Simulation summary

Calculations on the vacancy–hafnium complex (V_Ga–Hf_Ga) in β-gallium oxide (4-fold O-coordinated Ga site (mean distance 1.84 Å) and 4-fold O-coordinated Ga site (mean distance 1.84 Å), total magnetic moment 2 μB for q = +2 and 1 μB for q = +1) with HSE06 + one-dimensional multiphonon theory (remark: one charge is never the lowest (negative U); the pair isn't bound at some charges; the carrier changes its orbital on the way; one vibration describes it poorly; from an extrapolated curve; other routes probably dominate; such values missed their lab check badly, and real capture can be far faster) yield a σ_n (direct multiphonon, 300 K, q = +2) of 5.4e-17 cm², a σ_n (direct multiphonon, 150 K, q = +2) of 6.1e-17 cm², a σ_n (direct multiphonon, 450 K, q = +2) of 4.7e-17 cm², a direct multiphonon electron capture coefficient at 300 K for the defect in charge state +2 of 1.2e-09 cm³/s and an E_a of the electron capture cross section around 300 K, defect initially in charge state +2 of -0.01 eV.

Calculations on a copper atom occupying a zinc lattice site (Cu_Zn) in zincblende zinc sulfide (F-43m, no. 216) (spin magnetic moments of 1 and 0 μB in charge states 0 and -1, respectively) with HISS + one-dimensional multiphonon theory with HSE06 coupling (remark: from an extrapolated curve; other routes probably dominate; such values missed their lab check badly, and real capture can be far faster) yield a hole trapping cross-section at 300 K, direct multiphonon mechanism, trap charge -1 before capture of 1.8e-22 cm².

Calculations on the tin–vacancy pair (V_C–Sn_C) in cubic diamond (carbon) (spin magnetic moments of 1 and 2 μB in charge states +1 and 0, respectively) with DD-r2SCAN + one-dimensional multiphonon theory with HSE06 coupling (remark: from an extrapolated curve; other routes probably dominate; such values missed their lab check badly, and real capture can be far faster) yield a hole trapping cross-section at 300 K, direct multiphonon mechanism, trap charge 0 before capture of 2.7e-19 cm².

Calculations on interstitial Pt in alpha-Al2O3 (R-3c) (net spin 1 μB at charge +3 and 0 μB at charge +2) with r2SCAN + one-dimensional multiphonon theory with HSE06 coupling (remark: the same atoms are lower as another defect; a lower electronic state was found; other routes probably dominate; the repulsion is overstated; such values missed their lab check badly, and real capture can be far faster) yield a hole trapping cross-section at 300 K, direct multiphonon mechanism, trap charge +2 before capture of 1.1e-24 cm².

With r2SCAN + one-dimensional multiphonon theory with HSE06 coupling, we obtain for a magnesium atom occupying a hafnium lattice site (Mg_Hf) in ferroelectric orthorhombic hafnium oxide (N↑ − N↓ equivalent to 1 μB at q = +1 and 0 μB at q = 0, higher-lying local minimum at q = 0) (remark: the same atoms are lower as another defect; from an extrapolated curve; such values missed their lab check badly, and real capture can be far faster) a hole trapping cross-section at 300 K, direct multiphonon mechanism, trap charge 0 before capture of 2.9e-16 cm².

With HSE06 + one-dimensional multiphonon theory, we obtain for a cobalt atom occupying an indium lattice site (Co_In) in bixbyite indium oxide (In sublattice position coordinated by 6 O atoms, mean separation 2.18 Å, total spin magnetization 3 μB (charge state +1), 4 μB (charge state 0), metastable state of the +1 defect) (remark: other routes probably dominate; such values missed their lab check badly, and real capture can be far faster) a σ_n (direct multiphonon, 300 K, q = +1) of 9.1e-17 cm², a σ_n (direct multiphonon, 150 K, q = +1) of 4.2e-17 cm², a σ_n (direct multiphonon, 450 K, q = +1) of 1.7e-16 cm², a direct multiphonon electron capture coefficient at 300 K for the defect in charge state +1 of 2.3e-09 cm³/s and an E_a of the electron capture cross section around 300 K, defect initially in charge state +1 of 0.04 eV.

With DD-r2SCAN + one-dimensional multiphonon theory with HSE06 coupling, we obtain for the silicon–aluminum complex (Si_N–Al_Si) in beta-silicon nitride (N sublattice position coordinated by 3 Si atoms, mean separation 1.74 Å, total spin magnetization 0 μB (charge state 0), 1 μB (charge state -1), metastable state of the 0 defect) (remark: a lower electronic state was found; one charge is never the lowest (negative U); the pair isn't bound at some charges; from an extrapolated curve; other routes probably dominate; depends on where the coupling is taken; such values missed their lab check badly, and real capture can be far faster) a hole trapping cross-section at 300 K, direct multiphonon mechanism, trap charge -1 before capture of 2.4e-23 cm².

Calculations on a gold atom occupying a gallium lattice site (Au_Ga) in zincblende gallium arsenide (F-43m, no. 216) (spin magnetic moments of 3 and 2 μB in charge states +1 and 0, respectively) with HSE06 + one-dimensional multiphonon theory (remark: the spin is unsure; one charge would lose its carrier to a band; such values missed their lab check badly, and real capture can be far faster) yield a hole trapping cross-section at 300 K, direct multiphonon mechanism, trap charge 0 before capture of 8.5e-16 cm², a hole trapping cross-section at 150 K, direct multiphonon mechanism, trap charge 0 before capture of 2.2e-16 cm², a hole trapping cross-section at 450 K, direct multiphonon mechanism, trap charge 0 before capture of 1.2e-15 cm², a nonradiative hole capture coefficient at 300 K, direct multiphonon emission, for a centre initially in charge state 0 of 1.3e-08 cm³/s and an E_a(σ_p) near 300 K, q = 0 before capture of 0.03 eV.

Calculations on the sulfur–germanium complex (S_C–Ge_Si) in 4H-silicon carbide (P6_3mc, no. 186) (hexagonal-site C plus hexagonal-site Si, spin moment 1 μB at q = +1, 0 μB at q = 0) with r2SCAN + one-dimensional multiphonon theory with HSE06 coupling (remark: the pair isn't bound at some charges; near or past the s-wave limit, so it only shows fast capture; such values missed their lab check badly, and real capture can be far faster) yield a σ_n (direct multiphonon, 300 K, q = +1) of 3.1e-13 cm².

With DD-r2SCAN + one-dimensional multiphonon theory with HSE06 coupling, we obtain for antisite aluminum on the nitrogen sublattice (Al_N) in wurtzite aluminum nitride (P6_3mc, no. 186) (spin magnetic moments of 2 and 1 μB in charge states 0 and -1, respectively) (remark: from an extrapolated curve; depends on where the coupling is taken; such values missed their lab check badly, and real capture can be far faster) a σ_n (direct multiphonon, 300 K, q = 0) of 1e-21 cm².

Calculations on S on N's site next to a vacancy of Ga in wurtzite GaN (P63mc) (net spin 1 μB at charge -1 and 0 μB at charge -2) with r2SCAN + one-dimensional multiphonon theory with HSE06 coupling (remark: from an extrapolated curve; other routes probably dominate; such values missed their lab check badly, and real capture can be far faster) yield a hole trapping cross-section at 300 K, direct multiphonon mechanism, trap charge -2 before capture of 1.7e-19 cm².

With r2SCAN + one-dimensional multiphonon theory with HSE06 coupling, we obtain for a chromium atom occupying a germanium lattice site (Cr_Ge) in rutile germanium dioxide (spin magnetic moments of 1 and 2 μB in charge states +1 and 0, respectively) (remark: one charge would lose its carrier to a band; from an extrapolated curve; other routes probably dominate; depends on where the coupling is taken; such values missed their lab check badly, and real capture can be far faster) a hole trapping cross-section at 300 K, direct multiphonon mechanism, trap charge 0 before capture of 8.9e-21 cm².